Computed values

Formula  Space group  Case  Theory  Result
HgS  P6₃mc, no. 186  -1% biaxial strain in the (10-10) plane  GGA-PBEsol  energy relative to the unstrained cell 1.173 meV/atom; mean in-plane stress, positive in tension -0.727 GPa
Mg₂SnGeO₆  R3, no. 146  +1% biaxial strain in the (11-20) plane  PBE+D3(BJ)  electron effective mass 0.31 electron masses
YInN₂  P4/mmm, no. 123  on the lattice of YScN2  GGA-PBEsol  shear modulus (Hill average) 124.4 GPa; Young's modulus (Hill average) 312.1 GPa; elastic constant C11 379.9 GPa; elastic constant C12 129.8 GPa; elastic constant C13 121.0 GPa; elastic constant C33 398.4 GPa
Bi₂ScIn₃N₆  C2, no. 5  on the lattice of Y2ScIn3N6  HSE06 hybrid DFT  calculated smallest direct gap 1.108 eV
YScAl₄N₆  Cm, no. 8  -1.5% biaxial strain in the (001) plane  r2SCAN meta-GGA  hole mass (harmonic mean over directions) 0.534 m_e; energy relative to the unstrained cell 3.515 meV/atom; mean in-plane stress, positive in tension -4.167 GPa
WMo3Te8  Pmm2  -  GW (G0W0@PBE)  calculated smallest direct gap 1.074 eV
TaMoTe4  -  sheet  GGA-PBE  work function 4.97 eV
Mg₃SSe₂  P3m1, no. 156  -  GLLB-SC  hole mass (harmonic mean over directions) 0.718 m_e